Formula	Symmetry	Method	Density of states within about 0.2 eV of the Fermi level [states/eV per atom]	Mean Fermi velocity [10⁵ m/s]
LaPdCuGa	R3m	r²SCAN+SOC	0.628	4.662